Compound & Space group & Functional & Density [g/cm³] & Mean distance to the nearest neighbour [Å] & Lattice constant a [Å] & Lattice constant c [Å] & Mean distance from Pd to its 6 nearest neighbours [Å] & Mean distance from Rh to its 6 nearest neighbours [Å] \\
\hline
LaPdRh3Hg & R3m & DFT (r2SCAN) & 11.54 & 2.814 & 5.338 & 13.20 & 2.687 & 2.675 \\